First-principles data

- scission of surface-bound CHCHO into surface-bound HCO and CH on Ru(0001): RPBE//rev-vdW-DF2 (remark: not checked against measurements) energy of reaction with all species adsorbed separately -0.07 eV
- the reaction MoO2Cl* → MoO2* + Cl* on Mo(111): rev-vdW-DF2 (remark: this method puts whole depositions too far uphill) energy of reaction with all species adsorbed separately -0.06 eV